1. bare monoclinic ZrO2(-111), surface Zr atom (bonded to 6 O, and to F of the adsorbate; 1.2 Å below the adsorbate-free surface's top heavy atom) beside reacted F2 (split into 2 × F (on Zr)), coverage 0.75 per nm²: PBEsol ΔSCF on r²SCAN+rVV10 geometries (remark: its lab check passed, but had no case like this; other products may be lower; less sure for a transition metal in a compound) binding energy offset of the zirconium 3d5/2 photoemission peak from the substrate's own peak 0.36 eV